DFT results

- hydrogen at the coherent interface between Rh(111) and Ru(0001), most stable site, 1 solute atom per 0.75 nm² of interface area, commensurate at 1:1 surface cells, rotation 0°, ε(Ru) = -0.6% and -0.6%: r²SCAN (remark: an idealized interface, with no sites tried inside the Ru) r$_{min}$(H–Rh) measured from the solute 1.90 Å, Q$_{Bader}$(H solute) -0.11 e, H solute Voronoi volume 7.4 Å^3